crystal & symmetry & system & functional & computed E_gap [eV] \\
\hline
CrCdSi4O10 & P4/ncc & on the lattice of MgCrSi4O10 & HISS & 4.83 \\
PtYb & Pm-3m & +2.4% biaxial strain in the (111) plane & HSE & 0.00 \\
MgGaSiN3 & Cc & -1% biaxial strain in the (001) plane & PBE0 & 5.83 \\
CoNi3Cu2 & P-3m1 & - & optB88-vdW & 0.00 \\
Pb3Cd3S2Se4 & P3m1 & - & M11 & 5.86 \\
γ-Ge3N4 & - & -2.4% biaxial strain in the (110) plane & r²SCAN & 2.34 \\
HfAg2SO6 & Fm-3m & - & HSE & 3.82 \\
Fe11Si & Cmmm & no spin & OFR2 & 0.00 \\